DFT results

Q: What does r2SCAN meta-GGA give for a one-layer-thick CuInP2S6 sheet with a CuInP2S6-type crystal structure (+4% equibiaxial strain, geometry optimization from a polar initial guess, dipole moment upward) (remark: the same calculation in r2SCAN+rVV10 missed its lab check)?
A: The height of the mobile cation above the layer's middle is 1.379 Å.